{"formula": "an Al vacancy near the interface of pseudomorphic Al0.25Ga0.75N on GaN(0001)", "case": "6.1 Å into the Al0.25Ga0.75N from interface 2, the N face, (000-1), of GaN against Al0.25Ga0.75N, at a site bonded to 4 N", "xc": "r2SCAN meta-GGA", "remark": "one site in one model; a broken-symmetry spin state; the same calculation in HSE06 missed its lab check", "effective correlation energy U_eff at charge state 0 [eV]": 0.93}